DFT results

Σ81 (778)[1-10] symmetric tilt grain boundary in bcc Mo | r²SCAN | d_min(Mo-Mo) 2.39 Å